{"compound": "a-SiO₂ (4.1 OH/nm²)", "system": "bis(cyclopentadienyl)dimethylhafnium adsorbed on a full inhibitor layer of bis(dimethylamino)dimethylsilane (bound by SiMe2(NMe2)2 + H* → SiC4H12N* + C2H7N; 2.1 per nm²), 1.45 nm² of surface per supercell", "method": "rev-vdW-DF2//r²SCAN+rVV10", "remark": "not checked against measurements; one patch of a glass that a learned potential made; the slab has a lower form", "molecular adsorption energy (negative if bound) [eV]": -0.79}